the thermal ALD cycle MoOCl₃ / purge / N₂H₄ / purge for Mo on Mo(110) (doses: 10 Pa for 2 s then 100 Pa for 10 s, with 5 s purges) was studied in a mean-field microkinetic model on RPBE//rev-vdW-DF2 (worse than guessing on published processes) (remark: this model missed its lab check; saturation is unsure, as dense layers rebuild the surface; no growth of Mo; that may be false, as this functional puts deposition too far uphill), where its net Mo growth per cycle (300 °C) equals 0.00 atoms/nm².
Within ωB97M-V//ωB97X-D3(BJ), the gas-phase dissociative ionization e⁻ + Al(SiCl3)Cl2 → AlCl2⁺ + SiCl3 + 2 e⁻ (remark: not checked against measurements) is found to have a thermochemical threshold energy at 0 K of 10.79 eV.
An O atom (bonded to 2 Ga and 1 Zn at 1.80 to 1.95 Å) in amorphous InGaZnO4 of low density (4.75 g/cm³) (defect-free, quenched sample 3) was studied in LAK on r2SCAN geometries (remark: such values missed their lab check; a learned potential made the glass), where its quadrupole coupling C_Q of ¹⁷O equals 5.30 MHz.
a free-standing (110) film of 6 cation layers cut from tetragonal (P42/nmc) HfO2 (indexed on a 3.6 × 3.6 × 5.2 Å cell, with 1 HF taken up on each face per 26 Å² cell) was studied in r2SCAN+rVV10 (remark: not checked against measurements; it may have no barrier to the lower form; sensitive to the arrangement of H; only metastable), where its magnitude of the difference between its faces' vacuum levels equals 0.02 eV.
the aqueous cleavage of the Ti-N bond of Ti(NH2)3-NHTi(NH2)3 (a cluster model of a nitrogen-rich nitride of Ti) by HF (explicit solvation by 3 further H2O, 1 mol dm⁻³ etchant, mechanism in which the metal first coordinates the new ligand) was studied in LC-ωPBE-D3(BJ)/SMD//B3LYP-D4 (remark: this method missed its lab check; includes the metal's uptake of water; the metal may hold too few waters; forms with a further bridge, which can be much lower, were left out), where its Gibbs energy of the reactant complex relative to the separated reactants (25 °C) equals -412.6 kJ/mol, its Gibbs energy of the first transition state relative to the separated reactants (Ti-F forms, 25 °C) equals -409.6 kJ/mol, its Gibbs energy of the intermediate relative to the separated reactants (with the bond whole and a new group other than water on the metal, 25 °C) equals -445.6 kJ/mol, its Gibbs energy of the second transition state relative to the separated reactants (Ti-N breaks, 25 °C) equals -415.3 kJ/mol and its Gibbs energy of the product complex relative to the separated reactants (25 °C) equals -437.0 kJ/mol.
A full inhibitor layer of acetone (bound by acetone → C3H5O* + ½ H2) on clean copper (111) surface (supercell area 1.48 nm², surface density 4.7 molecules per nm²) was studied in optB88-vdW//r2SCAN+rVV10 (remark: r2SCAN+rVV10 missed its lab check on layers' densities and losses; the full layer is unfavourable at 200 °C and 100 Pa), where its mean reaction energy per molecule equals 0.03 eV and its reaction energy of putting back the most weakly held molecule equals 0.06 eV.
Within r2SCAN+rVV10, the band of the wag of BH2 bonded to Ge and Si (one mode per cell) at the reacting site after the step BH3(g) + H* → BH2* + H2(g) (at a surface Ge atom next to Si) on H-covered Si(001)-2×1 (2.4 nm² cell) (remark: not checked against measurements; this method's intensities are noisy on Si and Ge, and weak ones by twofold or more; the product may have lower forms) is found to have an infrared intensity (per cell, field normal to the surface) of 2.2 km/mol.
Within transition-state theory with Eckart tunneling on PW6B95-D3(BJ)//ωB97X-D3(BJ), the gas-phase reaction SiH(CH₃)₃ + HCl → SiCl(CH₃)₃ + H₂ (remark: the same calculation in ωB97M-V missed its lab check on rates) is found to have a log10 of the rate constant in cm³ molecule⁻¹ s⁻¹ (100 °C, high-pressure limit) of -30.1, a log10 of the rate constant in cm³ molecule⁻¹ s⁻¹ (200 °C, high-pressure limit) of -26.5, a log10 of the rate constant in cm³ molecule⁻¹ s⁻¹ (300 °C, high-pressure limit) of -24.0 and a log10 of the rate constant in cm³ molecule⁻¹ s⁻¹ (400 °C, high-pressure limit) of -22.3.
Within r2SCAN on HSE06 geometries, Pt on Si's site in β-Si3N4 (P63/m) (charge -3, spin 1/2, about C1 symmetry, nucleus: Si with 4 N at 1.66 to 1.77 Å, 3.26 Å from the atom with the most spin) is found to have a net spin on the atom (in its Voronoi cell) of 0.007 electrons.
Within HSE06, C on Se's site in free-standing monolayer GaSe (remark: such values missed their lab check) is found to have a transition level above valence band (0/-1) of 1.55 eV, a transition level below conduction band (0/-1) of 1.30 eV and a transition level relative to the vacuum level (0/-1) of -4.76 eV.
dissociation of adsorbed COH into CO* and H* on Al-terminated RuAl(100) was studied in rev-vdW-DF2, where its O-H distance in the transition state (breaking bond) equals 1.29 Å, its magnitude of the transition state's imaginary frequency (rigid slab) equals 1354 cm-1, its net Bader charge on the adsorbate in the transition state equals -2.30 e and its zero-point correction to the forward barrier equals -0.16 eV.
bulk SnO₂ (P42/mnm) in which As substitutes for 4.17 mol% of the Sn (dopant density 1.1×10²¹ cm⁻³) (neutral dopants arranged periodically, fixed undoped r2SCAN cell, without spin-orbit interaction) was studied in HSE06 on r2SCAN geometries (remark: not checked against measurements), where its shift on doping of the lowest level into which the conduction band edge splits equals -0.437 eV, its spectral weight of the lowest level into which the conduction band edge splits equals 90 %, its shift on doping of the second-lowest level into which the conduction band edge splits equals 2.166 eV and its spectral weight of the second-lowest level into which the conduction band edge splits equals 8 %.
An O atom (bonded to 1 Ga and 2 Zn; 3.08 Å from the defect) at an O vacancy (charge +2; the missing O was bonded to 2 Ga and 1 Zn; nearest metals Zn at 2.6 Å, Ga at 2.9 Å, Ga at 3.0 Å, Ga at 3.1 Å and Ga at 3.2 Å) in gallium zinc oxide (amorphous, 2 Ga per 1 Zn) was studied in r²SCAN (remark: not checked against measurements; a learned potential made the glass; without the cell's charged background, about 0.2 eV higher per unit of positive charge; with the core hole its sign may differ), where its initial-state O 1s binding-energy shift (relative to its element's mean in the defect-free film) equals -0.25 eV and its initial-state O 1s binding-energy shift (relative to the same atom without the defect) equals 0.20 eV.
Within transition-state theory on ωB97M-V//r2SCAN+rVV10, the reaction [C2H5S2]* + MoO2Cl2 → Cl* + [C2H5S2]MoO2Cl at a full inhibitor layer of 1,2-ethanedithiol (bound by ethanedithiol + OH* → C2H5S2* + H2O; 2.7 per nm²) on amorphous Al2O3 with 7.2 OH per nm² (1.11 nm² cell, gas at 10 Pa) (remark: not checked against measurements; in the adsorbed product the ligand only bridges to the surface; one patch of a glass that a learned potential made; the separated products may be too high; the slab has a lower form; with estimated vibrations) is found to have a Arrhenius activation energy of desorption of the gaseous product (400 °C) of 1.22 eV and a log10 of the rate constant of desorption of the gaseous product in s⁻¹ (400 °C) of 10.9.
Within LAK ΔSCF on r2SCAN geometries, a Ga atom (neighbours O at 1.82, 1.89 and 1.93 Å; H at 1.56 Å; nearest metal Ga at 2.88 Å; 1.56 Å from the defect) at an O vacancy holding one H (charge +1; as H on metal; the missing O was bonded to 2 In and 2 Ga; nearest metals In at 2.2 Å, Ga at 2.4 Å, Ga at 2.4 Å, In at 2.8 Å and Ga at 3.4 Å) in indium gallium oxide (amorphous, 1 In per 1 Ga) (remark: not checked against measurements; a learned potential made the glass; without the cell's charged background, about 0.2 eV higher per unit of positive charge) is found to have a core-level Ga 2p binding-energy shift (relative to its element's mean in the defect-free film) of -0.16 eV.
the intermediate in the aqueous cleavage of the Ge-Si bond of GeH2(SiH3)-SiH3 (a cluster model of SiGe) by water (3 further explicit waters, in pure water, direct path with no adduct; at this point: with the bond broken and a new group on the center) was studied in B3LYP-D4/C-PCM, where its Ge-Si distance (bond to the leaving group) equals 4.260 Å, its Ge-O distance (new bond) equals 1.910 Å and its angle between the new bond and the bond to the leaving group equals 81 degrees.